First-principles data

r2SCAN+rVV10 predicts that Na₃Sn₄S₈ (space group C2/m) has a bulk modulus of 35 GPa.
r2SCAN+rVV10 gives Y₁₃Cd₂ (space group P1̄) an energy of formation of -0.1 eV/atom.
HISS predicts that BiSb7Te12 (space group C2/m) has a calculated band gap by HISS of 0.60 eV.
r2SCAN+U predicts that Ca₃FeAlZr₂SiO₁₂ (space group I4̄2d) has a largest atomic moment of 3.78 μB, a magnetisation of 0.00 T and a lead of parallel spins over the best other order of -9 meV per magnetic atom.